formula  system  method  remark  result
amorphous SiO₂ with 4.1 OH/nm²  reaction [C2H3O2]* + Mo(C6H6)2 → [C2H3O2]Mo(C6H6)* + C6H6 at a full inhibitor layer of acetic acid (bound by AcOH + OH* → C2H3O2* + H2O; 3.4 per nm²), less one molecule per cell,, 1.45 nm² cell  rev-vdW-DF2//r2SCAN+rVV10  not checked against measurements; from a constrained structure, not a true saddle; one patch of a glass that a learned potential made; the slab has a lower form  transition-state energy relative to the adsorbed state 1.71 eV
otherwise H-covered 4H-SiC(000-1) with bilayer steps  reaction SiH3* + H* → SiH2* + H2(g) (elimination from an adsorbed fragment; the group's H leaves with the other site's H) at an atom of a step's edge and the lower terrace's nearest (Si-SiH3 and C-H), 2.62 nm² cell  r2SCAN+rVV10  not checked against measurements  activation energy 3.10 eV; reverse barrier from the adsorbed products 2.28 eV
Si(111), with one H on each top Si atom  etch step (*Si)GeBr3 + Br(g) → *Si• + GeBr4(g) (Br• breaking the last Ge-Si back bond, from the Ge side), 1.15 nm² cell  RPBE//r2SCAN+rVV10  r2SCAN+rVV10 missed its lab check on barriers; a barrierless path may exist; semilocal DFT tends to lower or remove radicals' barriers; the saddle covers only a later part of the step  intrinsic barrier from the adsorbed state 0.46 eV; Ea,overall (largest rise from any state to a later one, incl. desorption) 0.46 eV
amorphous InGaZnO₄ with 6.9 OH/nm²  reaction O-[C3H9Si]* + Ru(EtCp)2 → O-Ru(EtCp)* + [C3H9Si]EtCp (Ru(EtCp)2 = bis(ethylcyclopentadienyl)ruthenium) at a full inhibitor layer of (dimethylamino)trimethylsilane (bound by SiMe3(NMe2) + H* → SiC3H9* + C2H7N; 3.4 per nm²), 1.16 nm² cell  rev-vdW-DF2//r2SCAN+rVV10  not checked against measurements; crowded by its periodic images; from a constrained structure, not a true saddle; one patch of a glass that a learned potential made; the slab has a lower form  transition-state energy relative to the adsorbed state 6.17 eV
β-Si₃N₄(0001) with surface densities of 6.0 NH₂/nm² and 6.0 NH/nm²  etch step (*N)2(*NH)Si(NH2) + HI(g) → (*N)2(*NH)SiI + NH3(g) (HI replacing NH2), 1.50 nm² cell  RPBE//r2SCAN+rVV10  r2SCAN+rVV10 missed its lab check on barriers; a higher saddle may lie on the way; the saddle covers only a later part of the step; the saddle may be that of another motion  transition-state energy relative to the initial state of the path 1.84 eV; energy of the TS referenced to the separated reactants 1.06 eV
otherwise clean GaN(11-20)  reaction H2O(g) + CH3* → OH* + CH4(g) (exchange with a surface group; the molecule's H atom bonds to the surface group's C atom, and the rest of the molecule stays on the surface) at a surface Ga atom, a neighbouring N bears H, 1.14 nm² cell  rev-vdW-DF2//r2SCAN+rVV10  not checked against measurements; the saddle covers only part of the step  barrier height ΔE‡ referenced to the adsorbed reactant state 1.29 eV; E(TS) − E(separated reactants) -0.16 eV; overall ΔE‡ including the desorption step (greatest rise from any state to any that follows it) 1.29 eV
amorphous WO3 with 4.1 OH per nm² (a model of tungsten's native oxide)  reaction O-H* + HfCl4 → O-HfCl3* + HCl at a full inhibitor layer of acetic acid (bound by AcOH + OH* → C2H3O2* + H2O; 3.4 per nm²), less one molecule per cell,, 1.46 nm² cell  rev-vdW-DF2//r2SCAN+rVV10  not checked against measurements; a structure isn't fully relaxed; one patch of a glass that a learned potential made  transition-state energy relative to the adsorbed state 0.90 eV
amorphous HfO2 with 6.7 OH per nm²  reaction O-H* + MoCl5 → O-MoCl4* + HCl at a full inhibitor layer of 3-hexyne (bound by hexyne + H* → C6H11*; 2.5 per nm²), 1.19 nm² cell  HSE06-D3(BJ)//r2SCAN+rVV10  not checked against measurements; an unconfirmed saddle; one patch of a glass that a learned potential made; the adsorbed precursor is ionized, so this holds only at about one per cell  transition-state energy relative to the adsorbed state 1.02 eV
(110) surface of molybdenum carrying 8.0 F per nm² on the terrace  etch step *MoOF + *F → MoOF2(g) (the Mo is an adatom, and takes F from the terrace), 1.12 nm² cell  r2SCAN+rVV10  not checked against measurements; a lower path may exist; other bonds change too  activation energy 1.09 eV; reverse barrier from the adsorbed products 0.48 eV
wurtzite-phase ZnO(0001) hydroxylated to a coverage of 5.6 bridge-bonded OH per nm²  reaction MoO2Cl2 → MoO2Cl* + Cl*, 1.08 nm² cell  ωB97M-V//r2SCAN+rVV10  r2SCAN+rVV10 missed its lab check on barriers; a higher saddle may lie on the way; a lower path may exist; includes a rearrangement of the surface; other bonds change too; the polar slab has an unscreened field  transition-state energy relative to the adsorbed state 0.21 eV
amorphous phosphosilicate with a 1:8 phosphorus-to-silicon atom ratio (represented by Si₃₂P₄O₇₄)  reaction P-O + H2 → P-H + H-O of one molecule with one P-O bond, at the bond with the lowest transition state found  PBE0-D3(BJ) on r2SCAN+rVV10 geometries  barely checked against measurements; the glass is a bond-switching model; probably about 0.2 eV too low, to judge by coupled cluster on molecules; a higher saddle may lie on the way; the H passes by way of another atom  activation energy Ea from the lowest-energy pre-reaction state at the bond 2.06 eV
a-MoO₃ with 4.1 OH/nm² (Mo native oxide model)  reaction OH* + AcOH → OAc* + H2O (AcOH = acetic acid), 1.46 nm² cell  ωB97M-V//r2SCAN+rVV10  r2SCAN+rVV10 missed its lab check on barriers; a lower path may exist; one patch of a glass that a learned potential made  transition-state energy relative to the adsorbed state 0.62 eV; transition-state energy referenced to the reactants at infinite separation -0.37 eV
amorphous Al₂O₃ with 7.2 OH/nm²  reaction O-H* + Si3H8 → O-SiH2(SiH3)* + SiH4, 1.11 nm² cell  HSE06-D3(BJ)//r2SCAN+rVV10  r2SCAN+rVV10 missed its lab check on barriers; a higher saddle may lie on the way; includes a surface proton's move; one patch of a glass that a learned potential made; other bonds change too; the slab has a lower form  transition-state energy relative to the adsorbed state 1.02 eV
Ge(100)-(2×1) with H-Ge-Ge-H surface dimers (one H per dimer atom)  reaction Ge-H* + SiH3Me → Ge-SiH2Me* + H2 (SiH3Me = methylsilane), 1.28 nm² cell  rev-vdW-DF2//r2SCAN+rVV10  r2SCAN+rVV10 missed its lab check on barriers; other bonds change too  transition-state energy relative to the adsorbed state 1.48 eV; transition-state energy referenced to the reactants at infinite separation 1.24 eV
bare W(110) slab  reaction Si(nBu)(OH)3 → C4H11O3Si* + H* (by O-H scission; Si(nBu)(OH)3 = butyltrihydroxysilane), 1.13 nm² cell  r2SCAN+rVV10  this method missed its lab check on barriers; the adsorbed molecule has a nearly broken bond  transition-state energy relative to the adsorbed state 0.63 eV
otherwise clean silicon (001)-(2×1) surface  reaction CH3* + H* → CH4(g) (recombinative desorption) at the two atoms of one dimer (Ge-CH3 and Ge-H), 2.36 nm² cell  rev-vdW-DF2//r2SCAN+rVV10  r2SCAN+rVV10 missed its lab check on barriers; a higher saddle may lie on the way; other bonds change too; the surface rearranged as it relaxed  activation energy 2.01 eV; reverse barrier from the adsorbed products 1.52 eV
wurtzite CoO(0001) with 5.7 bridging OH per nm² (a model of cobalt's native oxide)  reaction Hf(OiPr)4 → Hf(OiPr)3* + OiPr* (Hf(OiPr)4 = tetraisopropoxohafnium), 1.40 nm² cell  HSE06-D3(BJ)//r2SCAN+rVV10  r2SCAN+rVV10 missed its lab check on barriers; includes a rearrangement of the surface; the saddle may be that of another motion  transition-state energy relative to the adsorbed state 1.08 eV
clean Si(001)-2×1, strained by −1.5% in its plane  reaction Sb (second layer) + Si (top layer) → Sb (top layer) + Si (second layer) (direct exchange between the top two layers; the two bonded atoms swap places directly, with no adatom or vacancy to help), 2.29 nm² cell  RPBE//r2SCAN+rVV10  not checked against measurements  activation energy 0.52 eV; ΔE‡_rev 1.75 eV
AlN(101̄0) surface passivated with one fluorine atom on every top-layer aluminum and one hydrogen atom on every top-layer nitrogen  etch step *AlF + *NH + HF(g) → *AlF-F + *NH-H (HF splitting its H-F bond over AlF and NH), 0.93 nm² cell  HSE06-D3(BJ)//r2SCAN+rVV10  not checked against measurements  ΔE‡ relative to the adsorbed reactants 1.82 eV; ΔE‡ measured from the separated reactants 1.34 eV; backward activation energy Ea,b 0.33 eV
TiN(111), with a full layer of O in the places of the next N, and H on one O in three  reaction OH* + BuSH → SBu* + H2O (BuSH = butanethiol), 0.93 nm² cell  optB88-vdW//r2SCAN+rVV10  r2SCAN+rVV10 missed its lab check on barriers  transition-state energy relative to the adsorbed state 2.94 eV; transition-state energy referenced to the reactants at infinite separation 1.97 eV
bare Ru(0001) slab  reaction SiMe3(NEt2) → C7H18NSi* + H* (by C-H scission; SiMe3(NEt2) = (diethylamino)trimethylsilane), 1.01 nm² cell  RPBE//r2SCAN+rVV10  r2SCAN+rVV10 missed its lab check on barriers  transition-state energy relative to the adsorbed state 0.75 eV; transition-state energy referenced to the reactants at infinite separation 1.91 eV
Cu(100), with half a layer of Cl in fourfold hollows (c(2×2))  reaction SiMe3(NMe2) → C5H14NSi* + H* (by C-H scission, with the H going to the surface's Cl; SiMe3(NMe2) = (dimethylamino)trimethylsilane), 1.01 nm² cell  optB88-vdW//r2SCAN+rVV10  r2SCAN+rVV10 missed its lab check on barriers  transition-state energy relative to the adsorbed state 1.89 eV; transition-state energy referenced to the reactants at infinite separation 1.13 eV
otherwise bare Si(001)-(2×1) with one P atom immediately beneath the site  reaction SiH2Cl* → SiH2* + Cl* (decomposition of an adsorbed fragment; the group's Cl moves to a surface Si atom that is three or more bonds from its site, and its Si atom bonds to a surface Si atom that is two bonds from its site) at the two atoms of one dimer (Si-SiH2Cl and Si-Cl), 2.36 nm² cell  HSE06-D3(BJ)//r2SCAN+rVV10  r2SCAN+rVV10 missed its lab check on barriers; a state with two lone dangling bonds may have a lower, spin-polarized form  activation energy 0.47 eV
amorphous-state AlOF  ligand transfer F* + TiCl4 → Cl* + TiFCl3, which hands Cl to a top Al atom (originally bonded to 4 F and 2 O), 1.39 nm² cell  r2SCAN+rVV10  this method missed its lab check on barriers; a higher saddle may lie on the way; a lower path may exist; one site of one small amorphous model; the barrier may be largely the molecule's release from another site; the starting site has a lower form  intrinsic barrier from the adsorbed state 1.62 eV; energy of the TS referenced to the separated reactants 0.09 eV; reverse barrier from the adsorbed products 0.65 eV